## tetragonal LaRhPF (space group P4/nmm)
LDA results
computed bandgap: 0.00 eV

## tetragonal Ta3Cr (1 1 0) (space group P4/mmm), 8.9 Å thick layer
HSE06 results
computed bandgap: 0.00 eV

## hexagonal LiSrP (11-20) (space group P-6m2), 10.6 Å thick layer
r2SCAN results
computed bandgap: 0.74 eV

## hexagonal MgPbSSe (space group P-6m2)
MS2 results
computed bandgap: 0.87 eV